* AgZnSH [R-3m, No. 166]: optB88-vdW (remark: doubtful) mean electron mass 0.69 m_e
* ScYTa2O8 [P2, No. 3]: PBEsol (remark: doubtful: two programs disagree under PBEsol) mean electron mass 2.58 m_e
* FrKTiCl6 [F-43m]: r²SCAN (remark: doubtful) mean electron mass 2.90 m_e
* Pb2Zn3S3Se2 [R3m, No. 160]: r²SCAN mean electron mass 0.86 m_e
* BiSbS2O6F2 [Pm]: optPBE-vdW mean electron mass 0.87 m_e
* Cs5F4I [C2/m]: AM05 mean electron mass 0.42 m_e
* Sc2In2AlN5 [R-3m, No. 166]: optB88-vdW mean electron mass 0.40 m_e
* GaAlB2N4 [Cm, No. 8]: r²SCAN mean electron mass 0.71 m_e
* Li5PS [P4/mmm, No. 123]: r²SCAN mean electron mass 0.49 m_e
* InZrF5 [Imm2]: r²SCAN (remark: doubtful) mean electron mass 3.01 m_e
* SnHg2TeSSe [P21, No. 4]: r²SCAN mean electron mass 0.52 m_e
* Mg4S2SeTe [C2/m, No. 12]: r²SCAN (remark: doubtful) mean electron mass 0.31 m_e
* ordered Cs1.5Li1.5Bi [R-3m, No. 166]: PBEsol mean electron mass 0.15 m_e
* Ag2Hg2P2Se3S5 [P1, No. 1]: PBEsol mean electron mass 0.19 m_e
* KNa2P [Pmmn, No. 59]: TASK mean electron mass 0.29 m_e
* Mg4SnS5 [Immm, No. 71]: optB88-vdW mean electron mass 0.36 m_e
* Y2AlGaW2O12 [P-3, No. 147]: r²SCAN+D3(BJ)-ATM mean electron mass 1.13 m_e
* BaCd2S3 [Immm, No. 71]: r²SCAN mean electron mass 0.18 m_e
* InAl3AsSb3 [P3m1, No. 156]: HSE06 (remark: doubtful: the gap is so narrow that the bands may be inverted) mean electron mass 0.10 m_e
* Ga4Al2As5Sb [P3m1, No. 156]: r²SCAN mean electron mass 0.15 m_e
* RbCsAg4P2 [I-4m2, No. 119]: AM05 mean electron mass 0.24 m_e
* AlSiS3 [P-31m]: PBEsol mean electron mass 0.43 m_e
* Na2Li2BaP2 [R-3m, No. 166]: WC mean electron mass 0.36 m_e
* MgZnGeO4 [Imma, No. 74]: WC mean electron mass 0.26 m_e